Calculated properties

According to r2SCAN meta-GGA, Ni2PdSe4 (space group P-1) (remark: metallic, and in good metals electrons carry most of the heat) has a bulk modulus divided by modulus of rigidity of 2.62, a speed of longitudinal sound waves of 4.18 km s⁻¹, a transverse speed of sound of 2.10 km s⁻¹, a mean sound velocity vm of 2.36 km s⁻¹, a ΘD of 266 K and a lower limit of lattice thermal conductivity of 0.67 W/m·K.